ScAlO3 (R32)
functional: DFT (PBEsol)
remark: doubtful
reciprocal of the direction-averaged inverse hole effective mass: 1.732 m_0

Sr2HfTiO6 (I4/m)
functional: DFT (PBE)
remark: doubtful
reciprocal of the direction-averaged inverse hole effective mass: 1.866 m_0

CuPS2 (Pnma)
functional: PBE+D3(BJ)
remark: doubtful: the gap is so narrow that the bands may be inverted
reciprocal of the direction-averaged inverse hole effective mass: 0.985 m_0

Sr2ZrPbO6 (Amm2)
functional: DFT (PBE)
reciprocal of the direction-averaged inverse hole effective mass: 1.194 m_0

β-NaS, +1.5% (11-20) biaxial strain
functional: SCAN
remark: doubtful
reciprocal of the direction-averaged inverse hole effective mass: 1.033 m_0

MgCdTe2 (R3m)
functional: GLLB-SC
reciprocal of the direction-averaged inverse hole effective mass: 0.317 m_0

BaZnOSe (Pm), -3% (001) biaxial strain
functional: DFT (PBE)
remark: doubtful
reciprocal of the direction-averaged inverse hole effective mass: 0.583 m_0
strain energy Es: 8.447 meV atom⁻¹

SnGe3O8 (P2), uniaxially strained by +2% along [001]
functional: r2SCAN meta-GGA
remark: doubtful
reciprocal of the direction-averaged inverse hole effective mass: 2.021 m_0